Pt(MeCp)Me3 adsorbed on bare Co(0001), coverage 1.19 per nm², intact by rev-vdW-DF2 (remark: at best metastable, as a reacted form is lower in r2SCAN+rVV10) => shortest interfacial C-Co bond, adsorbate C to substrate Co 2.18 Å